Simulation summary

crystal & symmetry & method & Ce site magnetic moment without the 4f moments on Nd [μ_B] \\
\hline
monoclinic Rb₃CeNd₂Se₆ & C2/m, monoclinic & r2SCAN+rVV10 & 1.01 \\